Simulation summary

Q: What does r2SCAN give for a substitutional iron atom (FeC) in cubic diamond (C) (charge +1, 1 unpaired electron)?
A: The distance from Fe to C (the 4 nearest C) is 1.75 Å and the stretching force constant between Fe and C (the 4 nearest C) is 26.1 eV/Å².